DFT results

displacement of 2 H2O from [Zn(H2O)6]²⁺(aq) by C3H3N2⁻(aq) to form [Zn(C3H4N2)(OH)(H2O)3]⁺(aq), ligand, in any protonation state: pyrazole; r2SCAN-D4/SMD//B3LYP-D4 with no outer waters (remark: the same calculation in ωB97M-V/SMD missed its lab check; the method's mean absolute error on like measurements is 8.8 log units); binding constant expressed as log10 K at 25 °C: 13.4
aqueous equilibrium [SbCl3(H2O)] + Cl⁻ ⇌ [SbCl4(H2O)]⁻; r2SCAN-D4/SMD//B3LYP-D4 with no outer waters (remark: the same calculation in ωB97M-V/SMD missed its lab check; the method's mean absolute error on like measurements is 8.8 log units); binding constant expressed as log10 K at 25 °C: 5.8
displacement of 3 H2O from [Hg(H2O)6]²⁺(aq) by C3H3N2⁻(aq) to form [Hg(C3H4N2)(OH)(H2O)2]⁺(aq), ligand, in any protonation state: pyrazole; PBE0-D3(BJ)/SMD//B3LYP-D4 with 12 explicit outer waters (remark: the same calculation in ωB97M-V/SMD missed its lab check; the method's mean absolute error on like measurements is 2.2 log units; a structure keeps a stray imaginary mode); binding constant expressed as log10 K at 25 °C: 17.0
[In(H2O)6]³⁺ + C2H3N3 ⇌ [In(C2H3N3)(H2O)5]³⁺ + H2O in water, ligand, in any protonation state: 1,2,3-triazole; r2SCAN-D4/SMD//B3LYP-D4 with 12 explicit outer waters (remark: the same calculation in ωB97M-V/SMD missed its lab check; the method's mean absolute error on like measurements is 1.9 log units); binding constant expressed as log10 K at 25 °C: 2.8
[Co(H2O)6]³⁺ + NH3 ⇌ [Co(NH3)(H2O)5]³⁺ + H2O in water; DLPNO-CCSD(T)/CBS//B3LYP-D4 plus ωB97M-V/SMD solvation with no outer waters (remark: the same calculation in ωB97M-V/SMD missed its lab check; the method's mean absolute error on like measurements is 9.5 log units); binding constant expressed as log10 K at 25 °C: 13.8
binding of the NO3⁻ anion to [Sr(H2O)9]²⁺ yielding [Sr(NO3)(H2O)8]⁺ + H2O in water, ligand, in any protonation state: nitrate; ωB97M-V/SMD//B3LYP-D4 with 12 explicit outer waters (remark: this method missed its lab check; the method's mean absolute error on like measurements is 1.8 log units); binding constant expressed as log10 K at 25 °C: 0.8; ΔG°_rxn(25 °C): -4.5 kJ mol⁻¹
the aqueous equilibrium [In(H2O)6]³⁺ + CH3S⁻ ⇌ [In(CH3S)(H2O)5]²⁺ + H2O, ligand, in any protonation state: methanethiolate; ωB97M-V/C-PCM//B3LYP-D4 with no outer waters (remark: the same calculation in ωB97M-V/SMD missed its lab check); binding constant expressed as log10 K at 25 °C: 29.2
the aqueous equilibrium [Fe(CN)2(H2O)4]⁺ + CN⁻ ⇌ [Fe(CN)3(H2O)3] + H2O, ligand, in any protonation state: cyanide; r2SCAN-D4/SMD//B3LYP-D4 with no outer waters (remark: the same calculation in ωB97M-V/SMD missed its lab check; the method's mean absolute error on like measurements is 8.8 log units); binding constant expressed as log10 K at 25 °C: 22.6
reaction [Zn(C2H3O2)(H2O)5]⁺ + C2H3O2⁻ ⇌ [Zn(C2H3O2)2(H2O)4] + H2O in water, ligand, in any protonation state: acetate; PBE0-D3(BJ)/SMD//B3LYP-D4 with no outer waters (remark: the same calculation in ωB97M-V/SMD missed its lab check; the method's mean absolute error on like measurements is 8.8 log units); binding constant expressed as log10 K at 25 °C: 5.3
displacement of 2 H2O from aqueous [Sc(H2O)7]³⁺ by one NO3⁻ anion to form [Sc(NO3)(H2O)5]²⁺, ligand, in any protonation state: nitrate; r2SCAN-D4/SMD//B3LYP-D4 with 12 explicit outer waters (remark: the same calculation in ωB97M-V/SMD missed its lab check; the method's mean absolute error on like measurements is 1.9 log units; a species may have a lower form); binding constant expressed as log10 K at 25 °C: 4.0
aqueous-phase ligand exchange [Mn(H2O)6]²⁺ + SO4²⁻ → [Mn(SO4)(H2O)5] + H2O, ligand, in any protonation state: sulfate; ωB97M-V/SMD//B3LYP-D4 with no outer waters (remark: this method missed its lab check; the method's mean absolute error on like measurements is 8.1 log units); binding constant expressed as log10 K at 25 °C: 9.8; ΔG°_rxn(25 °C): -56.2 kJ mol⁻¹
the aqueous equilibrium [Bi(H2O)8]³⁺ + HO2⁻ ⇌ [Bi(H2O2)(OH)(H2O)4]²⁺ + 3 H2O, ligand, in any protonation state: peroxide; DLPNO-CCSD(T)/CBS//B3LYP-D4 plus ωB97M-V/SMD solvation with no outer waters (remark: the same calculation in ωB97M-V/SMD missed its lab check; the method's mean absolute error on like measurements is 9.5 log units); binding constant expressed as log10 K at 25 °C: 20.9